Calculated properties

A N-for-O substitution (NO) in monoclinic hafnia in No. 14 (on O bonded to 3 Hf at 2.08 Å on average, magnetization 1 μB per cell at charge +4 and 0 μB per cell at charge +3, not the lowest-energy form at charge +4) was studied in DD-r2SCAN (remark: it has rearranged away from the named sites; one charge is never the lowest (negative U); the host also self-traps holes; such values missed their lab check), where its vertical emission energy for radiative hole capture at charge state +3 equals 0.18 eV and its vertical absorption energy for exciting a valence band electron to the defect at charge +4 equals 3.06 eV. Within HSE06, an Y-for-Si substitution (YSi) in beta-silicon nitride (spin magnetic moments of 1 and 0 μB in charge states 0 and -1, respectively) (remark: such energies were too low in their lab check) is found to have an Eem for electron capture at q = 0 (vertical, if radiative) of 4.31 eV and a vertical absorption energy for exciting a valence band electron to the defect at charge 0 of 1.45 eV.